Simulation summary

NbPt2 [Immm] by HSE06 => mean density of states in a window of roughly ±0.2 eV centred on E$_F$ 0.412 states/eV per atom, mean Fermi velocity ⟨v$_F$⟩ 7.988 10⁵ m/s
tetragonal Hf$_3$Mn$_2$Ag [P4/mmm], under an applied pressure of 15 GPa by r2SCAN => mean density of states in a window of roughly ±0.2 eV centred on E$_F$ 0.570 states/eV per atom
orthorhombic YPb$_2$ [Cmcm] by LDA => mean density of states in a window of roughly ±0.2 eV centred on E$_F$ 0.517 states/eV per atom
rhombohedral PbCrF$_6$ [R-3m], with the lattice vectors of PbRhF$_6$ by BEEF-vdW => mean density of states in a window of roughly ±0.2 eV centred on E$_F$ 0.816 states/eV per atom, electron spin polarization in an energy window around E$_F$ 100 %, highest spin magnetic moment among all atomic sites 1.968 μB
rhombohedral NaFe$_2$BiO$_6$ [R3], spin-polarized, FM by LDA => mean density of states in a window of roughly ±0.2 eV centred on E$_F$ 0.399 states/eV per atom, electron spin polarization in an energy window around E$_F$ -14.90 %, highest spin magnetic moment among all atomic sites 2.894 μB
TiVNbN3 [P3m1], on the lattice of TiVCrN3 by WC => mean density of states in a window of roughly ±0.2 eV centred on E$_F$ 0.531 states/eV per atom
Ag2CuAu3 [P3m1], on the lattice of Ag2CuIn3 by vdW-DF => mean density of states in a window of roughly ±0.2 eV centred on E$_F$ 0.307 states/eV per atom
trigonal Y$_3$PSb$_2$ [P-3m1], (0001) in-plane biaxial strain of +1.5% by r2SCAN => mean density of states in a window of roughly ±0.2 eV centred on E$_F$ 0.121 states/eV per atom, energy difference ΔE with respect to the unstrained lattice 4.644 meV atom⁻¹, average in-plane stress (σ$_{xx}$ + σ$_{yy}$)/2 (tensile > 0) 1.738 GPa
orthorhombic SrNiPb$_2$ [Cmcm], under an applied pressure of 3 GPa by vdW-DF-cx => mean density of states in a window of roughly ±0.2 eV centred on E$_F$ 0.575 states/eV per atom
rhombohedral Ca$_4$CdSn$_2$ [R-3m] by r2SCAN => mean density of states in a window of roughly ±0.2 eV centred on E$_F$ 0.162 states/eV per atom
tetragonal LaY$_2$Co$_2$B$_2$O$_3$ [I4/mmm], (001) in-plane biaxial strain of +0.5% by rMS-RPBEl => mean density of states in a window of roughly ±0.2 eV centred on E$_F$ 0.292 states/eV per atom
tetragonal Ru$_8$Si [I4/mmm], [110] axis strained uniaxially by -2.4% by PBEsol => mean density of states in a window of roughly ±0.2 eV centred on E$_F$ 0.915 states/eV per atom, energy difference ΔE with respect to the unstrained lattice 7.783 meV atom⁻¹, σ (uniaxial, tension positive) -7.794 GPa
HgGaSe2 [I4/mcm], at 8 GPa by optB88-vdW => mean density of states in a window of roughly ±0.2 eV centred on E$_F$ 0.367 states/eV per atom
tetragonal CoZn$_6$Pd [P4/mmm], under an applied pressure of 10 GPa by LDA => mean density of states in a window of roughly ±0.2 eV centred on E$_F$ 0.477 states/eV per atom
orthorhombic In$_3$BN$_2$As$_2$ [Pmm2] by LAK => mean density of states in a window of roughly ±0.2 eV centred on E$_F$ 0.391 states/eV per atom
tetragonal Ta$_4$Pt$_5$Pd [P4/mmm], [100] axis strained uniaxially by +3% by r²SCAN+rVV10 => mean density of states in a window of roughly ±0.2 eV centred on E$_F$ 0.652 states/eV per atom, σ (uniaxial, tension positive) 7.966 GPa
MoSi4C5 [R3m], +1% biaxial strain in the (0001) plane by r2SCAN => mean density of states in a window of roughly ±0.2 eV centred on E$_F$ 0.126 states/eV per atom, energy difference ΔE with respect to the unstrained lattice 3.744 meV atom⁻¹, average in-plane stress (σ$_{xx}$ + σ$_{yy}$)/2 (tensile > 0) 5.541 GPa
tetragonal Cs$_2$TaCl$_4$I$_2$ [I4/mmm] by r²SCAN+SOC => mean density of states in a window of roughly ±0.2 eV centred on E$_F$ 0.864 states/eV per atom
tetragonal CaNiO$_2$ [P4/mmm] by LDA => mean density of states in a window of roughly ±0.2 eV centred on E$_F$ 0.696 states/eV per atom, mean Fermi velocity ⟨v$_F$⟩ 2.278 10⁵ m/s, electron spin polarization in an energy window around E$_F$ -44.83 %, highest spin magnetic moment among all atomic sites 0.329 μB
orthorhombic TaTi$_3$C$_2$Ge$_2$ [Pmm2], under uniaxial strain of +1.6% in the [001] direction, other dimensions fixed by r2SCAN (remark: doubtful: the average over energy may be far from the value at the Fermi level itself, and can even change the other way) => mean density of states in a window of roughly ±0.2 eV centred on E$_F$ 0.528 states/eV per atom
tetragonal MgPd$_5$Al$_4$ [P4/mmm], -3% equibiaxial strain in (100), other strain components zero by PBEsol => mean density of states in a window of roughly ±0.2 eV centred on E$_F$ 0.328 states/eV per atom, average in-plane stress (σ$_{xx}$ + σ$_{yy}$)/2 (tensile > 0) -10.88 GPa
rhombohedral InB$_4$NP$_4$ [R3m] by MS2 => mean density of states in a window of roughly ±0.2 eV centred on E$_F$ 0.130 states/eV per atom
Zr2Ta2C3 [C2/m], at 1.5 GPa by vdW-DF-cx => mean density of states in a window of roughly ±0.2 eV centred on E$_F$ 0.290 states/eV per atom
Mn2Li3Au3 [Pmmm] by HISS (remark: not the ground state) => mean density of states in a window of roughly ±0.2 eV centred on E$_F$ 0.277 states/eV per atom, electron spin polarization in an energy window around E$_F$ -11.24 %, highest spin magnetic moment among all atomic sites 4.662 μB